Calculated properties

Compound; Space group; System; Theory; Volume [A^3/atom]
YLuTa2O8; C2; -; GGA-PBEsol; 12
tetragonal CaCu2SiP; I4mm, No. 107; -; GGA-PBEsol; 15
Cs3Ag3As2; R-3m; -; r²SCAN; 33
NaSrIrH6; F-43m; -; r²SCAN; 11
cubic Y3GaO; Pm-3m, No. 221; -; BEEF-vdW; 21
CdTl4Sb4Se; R3m; -; HSE; 36
MgCu4Zn2Ga; P4/mmm; -; r²SCAN; 13
monoclinic Sn2Pb2S2TeSe; Pm, No. 6; -; rVV10; 30
vacancy-ordered double perovskite cesium tellurium iodide; -; -; HSE; 48
trigonal Cs2La2SSe3; P3m1, No. 156; +0.75% equibiaxial strain in (0001); r²SCAN; 36
CaCdRuZn3; R3m; -; GGA-PBEsol; 17
tetragonal Li2InGaS4; I-4, No. 82; -; GGA-PBEsol; 21